compound & symmetry & method & result \\
\hline
C6H10BaNiO11 & #9 & r2SCAN+U+rVV10 & C46 0.7 GPa \\
SnInScF6 & #156 & r2SCAN+rVV10 & C11 59.0 GPa; C12 31.6 GPa; C13 11.2 GPa; C33 17.9 GPa; C44 15.0 GPa; C14 2.9 GPa \\
Nd2O3 & #206 & DFT-r2SCAN & C11 189 GPa; C12 105 GPa; C44 60.6 GPa \\
Rh5Ti & #65 & DFT-r2SCAN & C44 174 GPa; C55 180 GPa; C66 175 GPa \\
Ir7Lu4Ge6 & #229 & DFT-r2SCAN & C11 320 GPa; C12 115 GPa; C44 114 GPa \\
Co3Sr2O8 & #2 & r2SCAN+U & C44 25.1 GPa; C55 66.0 GPa; C66 63.8 GPa; C14 -2.9 GPa; C15 -5.9 GPa; C16 -5.1 GPa \\
Hf4NSe5 & #12 & DFT-r2SCAN & C44 50.6 GPa; C55 43.2 GPa; C66 52.4 GPa; C15 -1.2 GPa; C25 -6.3 GPa; C35 -10.3 GPa \\
Ba2Au7Ge & P-4m2 & DFT-r2SCAN & C11 87.4 GPa; C12 58.7 GPa; C13 73.3 GPa; C33 94.5 GPa; C44 16.3 GPa; C66 3.8 GPa \\
AuRh3Zr2 & #164 & DFT-r2SCAN & C11 296 GPa; C12 170 GPa; C13 122 GPa; C33 323 GPa; C44 37.2 GPa; C14 -26.4 GPa \\
IrAuTe4 & #10 & r2SCAN+rVV10 & C44 40.3 GPa; C55 27.1 GPa; C66 40.9 GPa; C15 2.7 GPa; C25 -18.4 GPa; C35 -1.2 GPa \\
C7H3BrFNO3 & #4 & r2SCAN+rVV10 & C44 9.4 GPa; C55 16.2 GPa; C66 13.8 GPa; C15 -6.7 GPa; C25 0.5 GPa; C35 -11.0 GPa \\
MnAu2(CN)8·8H2O & #2 & r2SCAN+rVV10 & C11 19.5 GPa; C12 11.6 GPa; C13 15.5 GPa; C22 23.4 GPa; C23 16.6 GPa; C33 66.9 GPa \\